Calculated properties

crystal  symmetry  case  functional  computed electronic band gap [eV]
Pt4Ag5  I4/mmm  (110) surface, 12.0 Å film  r²SCAN+SOC  0.00
tetragonal Al2CaTe4  I422, no. 97  -  HSE06  2.07
monoclinic Ge2Pt3Si2  C2/m, no. 12  -  PBEsol  0.00
cubic MoOsV2  Fm-3m, no. 225  -  HSE06  0.00